{"compound": "LaAsO3", "space_group": "Pnma, no. 62", "method": "GGA-PBE", "mass density [g cm⁻³]": 5.75, "formation energy with respect to competing phases [meV/atom]": 53, "E_coh per atom [eV/atom]": 5.69}